Simulation summary

At the HSE06 level, the (110) surface of Hf2FeIn (P4/mmm) (4.3 Å film) shows an electron work function of 4.12 eV. According to r²SCAN, the (101) surface of AgSn4 (P4/nbm) (6.6 Å film) has an electron work function of 4.21 eV.